Task: estimate the r2SCAN+rVV10 result for C12H12CoN2O6V2 (P-1).
Answer: C45 -8.4 GPa, C46 -7.3 GPa and C56 2.4 GPa

Task: estimate the r2SCAN result for Mn4Fe3Ga2 (P-1).
Answer: logarithmic derivative of the magnetic moment with respect to volume 0.74 and bulk modulus −V(∂P/∂V) 104 GPa